{"formula": "RhPd₂Pt₆", "sg": "No. 12", "xc": "DFT-r2SCAN", "bulk modulus [GPa]": 237}
{"formula": "Ir2O5", "sg": "C2/c", "xc": "DFT-r2SCAN", "bulk modulus [GPa]": 191}
{"formula": "Fe3RuAl4", "sg": "P4/mmm", "xc": "DFT-r2SCAN", "bulk modulus [GPa]": 151}
{"formula": "Ni3PdAl4", "sg": "P4/mmm", "xc": "DFT-r2SCAN", "bulk modulus [GPa]": 174}
{"formula": "NiAl₂S₄", "sg": "No. 91", "xc": "DFT-r2SCAN", "bulk modulus [GPa]": 101}
{"formula": "Sc₆VTe₂", "sg": "No. 189", "xc": "DFT-r2SCAN", "bulk modulus [GPa]": 64}
{"formula": "C₁₂H₂₄CuN₁₀O₈", "sg": "No. 2", "xc": "r2SCAN+rVV10", "bulk modulus [GPa]": 25}
{"formula": "Ba₃LaTa₂O₉", "sg": "No. 164", "xc": "DFT-r2SCAN", "bulk modulus [GPa]": 136}